Calculated properties

half-Heusler PdZrGe (F-43m, no. 216)
functional: r2SCAN+rVV10
density ρ: 7.85 g/cc
decomposition energy (negative if stable): 120 meV/atom
cohesive energy: 5.67 eV/atom

In₂SeS (P3m1, no. 156)
functional: r2SCAN+rVV10
density ρ: 4.39 g/cc
decomposition energy (negative if stable): 158 meV/atom
cohesive energy: 3.28 eV/atom

CsCl-type ruthenium monosilicide (Pm-3m, no. 221)
functional: r2SCANh
density ρ: 8.77 g/cc
decomposition energy (negative if stable): 12 meV/atom
experimental value: density 8.5 g/cm³ (β, B2)

KCo4P3 (P4/mmm)
functional: r2SCAN
density ρ: 5.10 g/cc
decomposition energy (negative if stable): 45 meV/atom
cohesive energy: 4.23 eV/atom
density of states at the Fermi level: 0.56 per eV per atom

CaIrO₃ (calcium iridate) (P2₁/c, no. 14)
functional: r2SCAN
density ρ: 7.80 g/cc
decomposition energy (negative if stable): 135 meV/atom
cohesive energy: 5.31 eV/atom
density of states at the Fermi level: 0.26 per eV per atom

W₉Ti₂CsSi₂₂N₄₄ (Pm, no. 6)
functional: r2SCAN
density ρ: 4.96 g/cc
cohesive energy: 6.20 eV/atom
density of states at the Fermi level: 0.074 per eV per atom

Nb₉Se₂S₂ (C2/m, no. 12)
functional: r2SCAN
density ρ: 7.03 g/cc
decomposition energy (negative if stable): 26 meV/atom
cohesive energy: 5.93 eV/atom
density of states at the Fermi level: 0.55 per eV per atom

Zn₃₆Ir₃₆B (P3m1, no. 156)
functional: r2SCAN
density ρ: 15.31 g/cc
decomposition energy (negative if stable): 43 meV/atom
cohesive energy: 4.50 eV/atom
density of states at the Fermi level: 0.28 per eV per atom